DFT results

MgAl2Te4 (space group Ama2) by sX-LDA -> computed band gap 1.28 eV
La2BiTe (space group Cmme) by r²SCAN -> lattice constant a 9.309 Å, lattice constant b 13.16 Å, lattice constant c 9.299 Å, density 7.162 g/cm³, mean distance to the nearest neighbour 3.283 Å
LiMgCoPb (space group F-43m) by MACE-MPA-0 (machine-learned potential) -> shear modulus (Hill average) 33.31 GPa, Young's modulus (Hill average) 83.71 GPa, elastic constant C11 85.05 GPa, elastic constant C12 43.48 GPa, elastic constant C44 45.70 GPa, Poisson's ratio (Hill average) 0.257
Pd5Ag (space group C2/m) by r2SCAN-L -> density of states within about 0.2 eV of the Fermi level 1.681 states/eV per atom